## B at the Σ3 (111)[1-10] symmetric tilt grain boundary in fcc Ir, substituting for Ir 0.8 Å from the boundary plane, one solute atom per 0.77 nm²
r2SCAN results
remark: this method missed its lab check; the solute relaxes over 1 Å off that site
E_seg relative to an interstitial site in bulk Ir (negative if bound): 0.50 eV

## alpha-Al2O3 (space group R-3c), vacancy of Al, charge 0, spin 3/2, about C3 symmetry, nucleus: O with 3 Al at 1.87 to 1.94 Å, with the most spin, mean of 3 alike
DD-PBE0 on HSE06 geometries results
remark: the ground state is unsure
¹⁷O A_iso: -18.2 MHz
¹⁷O dipolar hyperfine coupling T (A∥ = a_iso + 2T): -42.2 MHz
¹⁷O CQ: -13.9 MHz
net spin within the atom's Voronoi cell: 0.819 electrons

## silicon, Ag–H complex (Ag_Si–H_i), charge -1, spin 1/2, about Cs symmetry, nucleus: Si with 3 Si at 2.31 to 2.32 Å and 1 Ag at 2.36 Å, 4.08 Å from the atom with the most spin
HSE06 results
remark: not fully relaxed; rough, as it's sensitive to the k-mesh; the isotropic part lacks core polarization
smallest-magnitude principal value of the ²⁹Si hyperfine tensor: 12.4 MHz
intermediate-magnitude principal value of the ²⁹Si hyperfine tensor: 13.7 MHz
silicon-29 hyperfine interaction along the principal axis of strongest coupling: 14.4 MHz

## SiH2(NHtBu)2 adsorbed on bare rutile SnO2(110), non-dissociative adsorption, θ = 0.58 nm⁻²
rev-vdW-DF2//r²SCAN+rVV10 results
remark: not checked against measurements; depends on the slab's thickness; at best metastable, as a reacted form is lower in r2SCAN+rVV10
binding energy to the surface (negative if bound): -2.19 eV

## gaseous GaCl(PH3), name: chloro(phosphine)gallium
ωB97M-V//ωB97X-D3(BJ) results
remark: not checked against measurements
first vertical ionization energy: 9.15 eV
IP_ad: 8.37 eV
VEA: 0.01 eV
AEA: 0.16 eV
vertical detachment energy of the anion: 0.30 eV

## the gas-phase dissociative electron attachment e⁻ + SiF3(OtBu) → SiF3⁻ + OtBu
PBE0-D3(BJ)//ωB97X-D3(BJ) results
remark: not checked against measurements
thermodynamic energy threshold E_thr at 0 K: 2.94 eV

## amorphous SiO2 with 4.1 F per nm², etch step (*O)2SiF2 + HF(g) → (*O)SiF3 + *OH (HF breaking the Si-O back bond), at the Si that starts bonded to F at 1.56, F at 1.58, O at 1.60 and O at 1.61 Å, whose 1.61 Å bond breaks, 1.45 nm² cell
rev-vdW-DF2//r²SCAN+rVV10 results
remark: r2SCAN+rVV10 missed its lab check on barriers; one patch of a glass that a learned potential made; one site of one small amorphous model; the surface is metastable, as it has a lower form
forward barrier from the adsorbed state: 0.93 eV
ΔETS vs. isolated reactants: 0.70 eV
energy barrier for the reverse reaction: 1.00 eV
overall reaction barrier, taken as the greatest climb from any state to one after it: 0.93 eV

## unsupported 6-cation-layer (001) slab cleaved from ferroelectric o-HfO2 (Pca21), polar axis c, with 2 × (OH⁻ added on the positive face and H⁺ added on the negative face) per 26 Å² cell, faces named by its polarization as cut
r²SCAN on r²SCAN+rVV10 geometries results
remark: not checked against measurements; the film left that phase as it relaxed, and what it became depends on the search; rough, as the bare film leaves this phase
reaction energy relative to the bare film per pair of charges added to the surfaces, with uptake of H2O (negative if favorable): -2.091 eV

## amorphous Si3N4 with surface densities of 4.3 NH2 and 4.3 NH per nm², reaction [C2H3O2]* + Mo(cht)(CO)3 → [C2H3O2]Mo(cht)(CO)2* + CO (Mo(cht)(CO)3 = tricarbonyl(cycloheptatriene)molybdenum) at a full inhibitor layer of acetic acid (bound by AcOH + NH2* → C2H3O2* + NH3; 4.3 per nm²), lateral cell area: 1.16 nm²
ωB97M-V//r²SCAN+rVV10 results
remark: not checked against measurements; its edge-sharing tetrahedra may be unusually reactive; one patch of a glass that a learned potential made; the slab has a lower form
final-state energy with products adsorbed, relative to reactants at infinite separation: 0.27 eV
ΔE, separated reactants → separated products: 0.48 eV

## gaseous BiCl2(NCO)
PBE0-D3(BJ) results
Bi-Cl bond distance, center to ligand: 2.428 Å
Bi-N bond distance, center to ligand: 2.116 Å
IAO charge on the central Bi: 1.24 e
atoms-in-molecules (AIM) charge of the central Bi atom: 1.64 e

## the gas-phase protolysis Al(CH3)2Cl + HI → Al(CH3)2I + HCl
r²SCAN-D4//ωB97X-D3(BJ) results
remark: the same calculation in ωB97M-V missed its lab check on activation energies; the saddle lies below the separated products
enthalpy of the singlet transition state relative to the separated reactants at 298 K: -20.7 kJ/mol

## acac(ads) + N2H4(ads) → Hacac(ads) + NH2NH(ads) on Mo(111), Hacac: acetylacetone (enol), acac: acetylacetonate
RPBE//rev-vdW-DF2 results
remark: not checked against measurements
surface reaction energy ΔE, each adsorbate in its own cell: 0.01 eV

## aluminum arsenide, interstitial Au (Au_i)
r2SCAN results
remark: this charge state isn't settled
Q_Bader(Au), q = +1: -0.88 e
Q_Bader(Au), q = -1: -1.34 e

## ScAl7N8 (space group Cm), Cr on Al's site, an ordered alloy, on the 2a site with 4 N neighbours at a mean 1.91 Å
DD-RSH-CAM results
remark: this method missed its lab check on levels
full width at half maximum of the emission band at 300 K for electron capture at charge +1: 0.75 eV

## aqueous cleavage of the Si-O bond of SiF2-O in the ring SiF2O(SiH2O) (a cluster model of strained SiO2) by acid hydrolysis with H3O⁺, 1 M etchant, 3 more waters treated explicitly, associative channel
DLPNO-CCSD(T)/CBS//B3LYP-D4 plus ωB97M-V/SMD solvation results
remark: this method missed its lab check; in ωB97M-V/SMD it lies below a neighboring minimum, so is no barrier from that side; probably too high, as the hydronium must stay beside the bond
Gibbs free energy of TS2 (Si–O bond cleavage with 2 H transfers) relative to the separated reactants at 25 °C: 4.6 kJ/mol

## clean W(110) surface, reaction HfCpCl3 → C5H4Cl3Hf* + H* (by C-H scission; HfCpCl3 = trichloro(cyclopentadienyl)hafnium) at a full inhibitor layer of butanethiol (bound by BuSH → C4H9* + S* + ½ H2; 2.7 per nm²), lateral cell area: 1.48 nm²
optB88-vdW//r²SCAN+rVV10 results
remark: not checked against measurements; the inhibitors move aside, over an unknown barrier
saddle-point energy relative to the isolated reactants: 0.32 eV
activation energy Ea referenced to the adsorbed state: 1.23 eV
transition-state destabilization by the inhibitor (positive if raised), inhibited minus uninhibited surface at their respective best sites: 2.53 eV
final-state energy with products adsorbed, relative to reactants at infinite separation: -0.64 eV

## wurtzite ZnO co-doped with Li (4.17% of cation sites) and B (4.17% of cation sites), stress-free, Zn44Li2B2O48 SQS supercell, one configuration
PBEsol results
remark: not checked against measurements
static relative permittivity εr normal to c at constant strain: 10.11
low-frequency dielectric constant for E ∥ c, clamped cell: 10.70

## w-CoO(0001) with a bridging OH density of 5.7 × 10¹⁴ cm⁻² (Co native oxide model), reaction O-H* + Hf(NEtMe)4 → O-Hf(NEtMe)3* + HNEtMe (Hf(NEtMe)4 = tetrakis(ethylmethylamido)hafnium), lateral cell area 1.40 nm², under 10 Pa of gas
transition-state theory on HSE06-D3(BJ)//r²SCAN+rVV10 results
remark: r2SCAN+rVV10 missed its lab check on sticking probabilities; includes a rearrangement of the surface
Arrhenius Ea of the reaction from the adsorbed state at 250 °C: 0.08 eV
log10 k_fwd (k_fwd in s⁻¹, adsorbed reactant) at 250 °C: 12.8

## CO2* → CO* + O* on Ru(10-15)
harmonic transition-state theory on rev-vdW-DF2 results
remark: this method missed its lab check on barriers
log10 of the forward rate constant in s⁻¹ at 200 °C: 7.7
log10 of the forward rate constant in s⁻¹ at 300 °C: 8.6
log10 of the forward rate constant in s⁻¹ at 400 °C: 9.3
log10(k_rev/s⁻¹) at 300 °C, per site at unit coverages: -0.4
log₁₀ of the surface reaction probability per collision from the gas phase at 300 °C: 0.0

## bromellite (beryllium oxide), Ta incorporated on the Be sublattice (Ta_Be), chemical potentials referenced to the elemental phases
r²SCAN with HSE06 band edges results
remark: not converged with the cell's size; not checked against measurements
energy of defect formation with the Fermi level at the gap centre: 7.96 eV
q minimizing the formation energy E_f(q) at EF = Eg/2 above the VBM: 1 e

## 4H-SiC(0001), with one H on each top Si atom, reaction Si-H* + Hf(NMe2)4 → Si-NMe2* + HfH(NMe2)3 (Hf(NMe2)4 = tetrakis(dimethylamido)hafnium), 0.98 nm² cell
optB88-vdW//r²SCAN+rVV10 results
remark: not checked against measurements; on the hexagonally stacked one of this polytype's two terraces
ΔE, separated reactants → separated products: 0.82 eV

## gaseous MnI(CO)5, name: pentacarbonyliodomanganese
ωB97M-V//ωB97X-D3(BJ) results
remark: not checked against measurements; probably a little low, as the bonds to iodine come out too short
vertical detachment energy of the anion: 2.13 eV

## hydrogenated amorphous silicon carbide (SiC:H) with 42% H (modelled as Si40C44H60), one Xe atom
rev-vdW-DF2 on r²SCAN+rVV10 geometries results
remark: not checked against measurements; the glass is a bond-switching model; in some cells the top is approximate, as no saddle converged
median permeation activation energy EP (5 cells, maximum along the most favorable pathway through the glass, measured from the free gas): 3.58 eV
median Ea for diffusion (highest transition state on the easiest route through the glass vs. the most stable site, n = 5 cells): 3.07 eV

## oxygen vacancy in amorphous In–Zn–O (In:Zn = 1:3), structure 5, 153 atoms per cell
HSE06 (relaxed in HSE06) + transition-state theory with r²SCAN prefactors results
remark: a learned potential made the glass; not checked against measurements
activation energy of the defect diffusion coefficient, charge +2, 100–400 °C: 1.17 eV
log10 of the frequency factor D0 for diffusion in cm²/s, charge +2, 100–400 °C: -0.5